First-principles data

- Rb2PdSb2 (space group Cmcm), temperature: 300: Boltzmann equation in PET-MAD, on a structure that the potential relaxed and DFT didn't share of the lattice thermal conductivity that is tunnelling between modes at 300 K by the Boltzmann equation in a learned potential 18 %, share of the heat-carrying phonons' scattering that is by four-phonon collisions at 300 K by the Boltzmann equation in a learned potential 19 %, free path beyond which half of the heat is carried at 300 K by the Boltzmann equation in a learned potential 8.2 nm
- Ca2Ti3O8 (space group C2/m): r2SCAN density 3.65 g/cm³, energy above competing phases 9 meV/atom, cohesive energy 6.56 eV/atom
- RbSrBi2O6 (space group Fm-3m): PBE density 7.11 g/cm³, energy above competing phases 74 meV/atom, cohesive energy 4.03 eV/atom, states at Fermi level 0.08 per eV per atom
- YRh3Si2 (space group Cmmm): r2SCAN+rVV10 net magnetic moment 0.00 μB per atom